First-principles data

| formula | space group | system | theory | E_vac − E_CBM [eV] | observed |
|---|---|---|---|---|---|
| SnGe4STe4 | R3m | (11-20) surface, 6.3 Å film | HSE | 4.16 | - |
| ZnSnI4Br2 | - | sheet | GGA-PBEsol | 5.13 | - |
| TiO2 | Pnma | (001) surface, 13.5 Å film | GGA-PBEsol | 3.97 | TiO2 (phase not stated): electron affinity = 4.1 eV (from conduction band minimum versus vacuum) |
| CuPt-ordered InGaSb2 (11-20) surface | - | film thickness 8.9 Å | PW91 | 3.96 | - |